Computed values

reaction Ru(Me-amd)2(CO)2* → Ru(Me-amd)2(CO)* + CO* on Ru(0001), Me-amd: N,N'-dimethylacetamidinate / harmonic transition-state theory on RPBE//rev-vdW-DF2 / log10 kf(200 °C) in s⁻¹ 7.7 / log10 kf(300 °C) in s⁻¹ 8.5 / log10 kf(400 °C) in s⁻¹ 9.1 / log10 of the reverse rate constant in s⁻¹ at 300 °C, per site at unit coverages 1.8 / log10 of the reaction probability per gas-surface collision at 300 °C -13.8
decomposition of adsorbed CHCHCHC to adsorbed CHCHC and adsorbed CH on the Pt(111) surface / harmonic transition-state theory on optB88-vdW//rev-vdW-DF2 (remark: the same calculation in rev-vdW-DF2 missed its lab check on barriers) / log10 kf(200 °C) in s⁻¹ -0.9 / log10 kf(300 °C) in s⁻¹ 1.5 / log10 kf(400 °C) in s⁻¹ 3.2 / log10 of the reverse rate constant in s⁻¹ at 300 °C, per site at unit coverages 1.3
reaction MoH2Cp2* → MoH2(cyclo[CCHCHCHCH])(Cp)* + H* on Mo(321) / harmonic transition-state theory on r2SCAN+rVV10//rev-vdW-DF2 (remark: the same calculation in rev-vdW-DF2 missed its lab check on barriers; it probably has a faster way to split) / log10 kf(200 °C) in s⁻¹ 9.0 / log10 kf(300 °C) in s⁻¹ 9.5 / log10 kf(400 °C) in s⁻¹ 9.8 / log10 of the reverse rate constant in s⁻¹ at 300 °C, per site at unit coverages -5.6 / log10 of the reaction probability per gas-surface collision at 300 °C 0.0
reaction Ti(CH3NCH2)(N(CH3)2)2(Cp)* → Ti(N(CH3)2)2(Cp)* + CH3NCH2* on Al-terminated Al3Ti(110) / harmonic transition-state theory on rev-vdW-DF2 (remark: this method missed its lab check on barriers) / log10 kf(200 °C) in s⁻¹ 6.6 / log10 kf(300 °C) in s⁻¹ 7.6 / log10 kf(400 °C) in s⁻¹ 8.3 / log10 of the reverse rate constant in s⁻¹ at 300 °C, per site at unit coverages -1.6